Calculated properties

An F atom (in C4F5; bonded to C, and to Hf of the surface) of reacted hexafluorobutadiene (split into C4F5 (on Hf and O) and F (on Hf)) on HfO2(001) (monoclinic, fluorinated, bridging F: 7.6 nm⁻²) (surface coverage 0.95 nm⁻²) was studied in r2SCAN on r2SCAN+rVV10 geometries (remark: one of several forms of this termination; the surface is metastable, as it has a lower form; other products may be lower), where its ground-state QTAIM charge of F equals -0.66 e, its Bader atomic charge q(F) in the core-hole final state, hole charge counted equals 0.03 e and its number of electrons gained by the adsorbate on core-hole formation from Bader analysis, which overestimates the charge transfer equals 0.14.
An F atom (bonded to B; accepting an H bond from N; one of 2 alike) of intact adsorbed BF3 on (0001) surface of β-Si3N4 with OH and NH coverages of 6.0 and 6.0 nm⁻² (surface coverage 0.67 nm⁻²) was studied in r2SCAN on r2SCAN+rVV10 geometries (remark: the surface is metastable, as it has a lower form; a bond of the surface opens), where its ground-state QTAIM charge of F equals -0.86 e, its Bader atomic charge q(F) in the core-hole final state, hole charge counted equals -0.03 e and its number of electrons gained by the adsorbate on core-hole formation from Bader analysis, which overestimates the charge transfer equals 0.11.